compound & system & functional & remark & result \\
\hline
amorphous HfO2 film surface with an areal OH density of 6.7/nm² & HfCl4 adsorbed on a full inhibitor layer of phenylphosphonic acid (bound by PhPO3H2 + OH* → PC6H5O3* + H* + H2O; 3.3 per nm²), less one molecule per cell,, 1.19 nm² of surface per supercell & transition-state theory on ωB97M-V//r²SCAN+rVV10 & not checked against measurements; one patch of a glass that a learned potential made; with estimated vibrations & Arrhenius activation energy for molecular desorption (250 °C) 1.74 eV; log10(k_des/s⁻¹) for molecular desorption at 150 °C -3.0; log10(k_des/s⁻¹) for molecular desorption at 250 °C 1.0; log10(k_des/s⁻¹) for molecular desorption at 350 °C 3.7 \\
bare Ru(0001) & bis(cyclopentadienyl)nickel adsorbed on a full inhibitor layer of (dimethylamino)trimethylsilane (bound by SiMe3(NMe2) → SiC5H14N* + ½ H2; 1.9 per nm²), 1.57 nm² cell & transition-state theory on r²SCAN+rVV10 & not checked against measurements; with estimated vibrations & Arrhenius activation energy for molecular desorption (250 °C) 0.40 eV; log10 of the prefactor of molecular desorption in s⁻¹ at 250 °C 16.7; log10(k_des/s⁻¹) for molecular desorption at 150 °C 11.8; log10(k_des/s⁻¹) for molecular desorption at 250 °C 12.8 \\
amorphous SiO2 film surface with an areal OH density of 4.1/nm² & (cyclopentadienyl)tris(dimethylamido)hafnium adsorbed on a full inhibitor layer of octylphosphonic acid (bound by OctPO3H2 + OH* → PC8H18O3* + H2O; 4.1 per nm²), less one molecule per cell,, 1.45 nm² of surface per supercell & transition-state theory on optB88-vdW//r²SCAN+rVV10 & not checked against measurements; one patch of a glass that a learned potential made; the reference layer relaxed to a lower form; the slab has a lower form; with estimated vibrations & Arrhenius activation energy for molecular desorption (250 °C) 1.07 eV; log10(k_des/s⁻¹) for molecular desorption at 150 °C 6.4; log10(k_des/s⁻¹) for molecular desorption at 250 °C 8.8; log10(k_des/s⁻¹) for molecular desorption at 350 °C 10.5 \\
clean (100)-oriented TiN surface & MoCl5 adsorbed on a full inhibitor layer of butylsilane (bound by SiH3(nBu) → SiC4H11* + ½ H2; 5.6 per nm²), less one molecule per cell,, 1.78 nm² of surface per supercell & transition-state theory on optB88-vdW//r²SCAN+rVV10 & not checked against measurements; the adsorbed precursor is ionized, so this holds only at about one per cell; with estimated vibrations & Arrhenius activation energy for molecular desorption (400 °C) 1.04 eV; log10(k_des/s⁻¹) for molecular desorption at 250 °C 6.8; log10(k_des/s⁻¹) for molecular desorption at 400 °C 9.1; log10(k_des/s⁻¹) for molecular desorption at 550 °C 10.5 \\
Mo (110), bare & H2 adsorbed on a full inhibitor layer of trimethoxy(phenyl)silane (bound by SiPh(OMe)3 → SiC9H13O3* + ½ H2; 1.3 per nm²), 1.54 nm² of surface per supercell & transition-state theory on optB88-vdW//r²SCAN+rVV10 & r2SCAN+rVV10 missed its lab check on layers' densities and losses & Arrhenius activation energy for molecular desorption (250 °C) 0.17 eV; log10(k_des/s⁻¹) for molecular desorption at 150 °C 12.6; log10(k_des/s⁻¹) for molecular desorption at 250 °C 13.0 \\